Calculated properties

According to DFT-HSE06, a W–vacancy defect pair (W_Hf–V_Hf) in ordered Hf0.5Zr0.5O2 in Pc (atomically ordered alloy) (remark: W_Hf–v_Hf can rearrange into a lower defect; a level of W_Hf–v_Hf may be missing) has a metastable acceptor ionization energy (0/-1) of 1.81 eV, a metastable Ec − ε(0/-1) of 3.77 eV, a metastable ε(-1/-2) − Ev of 1.45 eV and a metastable Ec − ε(-1/-2) of 4.14 eV.
According to DFT-r2SCAN, a Mn3Co4Si(114) slab in I4/mmm (outermost layer Mn3Co4Si, subsurface Mn3Co4Si) has a specific surface energy of 2.43 J/m².
According to DFT-r2SCAN, a neutral Fe vacancy in iron monosilicide in Pm-3m (Fe-rich regime) has a formation energy of the unrelaxed defect of 1.08 eV and a change in total magnetic moment of 0.0 Bohr magnetons.
According to r2SCAN with HSE06 band edges, N-site C in MgAl2SiN4 in I-42m has a zero-phonon line (ZPL) for hole capture at q = -1 of 2.52 eV, a reorganisation energy λ for hole capture by a centre of charge -1 of 0.69 eV, a mean energy of the phonons coupled to hole capture by a centre of charge -1 of 81 meV, a lower-bound Huang-Rhys factor for capture of a hole by the defect with charge -1 of 8.5, a classical barrier for nonradiative hole capture in charge state -1 of 1.22 eV and a PL peak position for radiative hole capture by the -1 charge state of 1.83 eV.
According to r2SCAN+rVV10, an alpha-magnesium bismuthide(10-11) slab (outermost layer Mg, subsurface Bi) has a mean in-plane tensile surface stress of 0.8 N/m.
According to r2SCAN with HSE06 band edges, O-site Cl in magnesium orthotellurate in R3 (9b (0.05 0.37 0.28), allowed μi giving the lowest defect E_form) has a formation energy at the VBM for charge state +1 of -0.28 eV, a formation energy at the VBM for charge state 0 of 3.75 eV and a formation energy at the VBM for charge state -1 of 7.99 eV.
At the DFT-r2SCAN level, a PdAuF4(010) slab in C2/c (outermost layer a half layer of Au, subsurface 2 F) shows an outward shift δz of outer Au atoms with respect to mid-slab of -1.41 angstrom.
According to r2SCAN with HSE06 band edges, a Li antisite on the In site in Li4InAsO6 in C2 has an unpaired electron count at charge 0 of 0.00, an unpaired electron count at charge -1 of 1 and an unpaired electron count at charge -2 of 0.00.
At the DFT-r2SCAN level, a CuAsO3(0001) slab in R-3 (outermost layer Cu, subsurface 3 O) shows a mean in-plane tensile surface stress of -1.0 N/m.
At the DFT-HSE06 level, an Ag2Al2TeS3(110) slab in C2 (outermost layer Ag, subsurface S, from the bulk band edges) shows an E_vac − E_CBM of 3.49 eV.
At the r2SCAN+U level, a neutral O vacancy in Ca3Fe2O7 in Cmc2_1 (under O-rich growth conditions, 4a site at x = 0, y = 0.31, z = 0.54) shows a defect formation enthalpy ΔHf of 0.67 eV.
According to DFT-r2SCAN, a Nb6RhPd(110) slab in Pm-3 (outermost layer a half layer of Nb, subsurface 2 Nb and 2 Nb) has a WF of 3.75 eV.